Sb2SSeTe [P21/m], (010) surface, 6.1 Å film by HSEsol (remark: doubtful: the cell's symmetry or starting geometry may have kept it from a lower structure) -> calculated band gap 0.24 eV
rhombohedral Al4GaP5 [No. 160] by HSE -> calculated band gap 2.27 eV
cubic O6Pb2SnTi [No. 225] by GGA-PBEsol -> calculated band gap 2.47 eV
orthorhombic Ge2Si3Sn(100) surface [No. 44], H-terminated 6.0 Å slab by LDA -> calculated band gap 1.06 eV
2H-CuGaO2 [P63/mmc], (11-20) surface, 6.0 Å film by GGA-PBE -> calculated band gap 0.72 eV [experiment: bulk CuGaO2 (delafossite): optical gap = 3.6 eV (direct absorption edge)]
L12 Ni3Fe [Pm-3m], (111) surface, 10.2 Å film by WC -> calculated band gap 0.00 eV
tetragonal Ca2MoO8W [No. 82] by PBE0@PBE -> calculated band gap 6.19 eV
monoclinic Ag3K2Na3Se4 [No. 8] by PBE+D3 -> calculated band gap 0.93 eV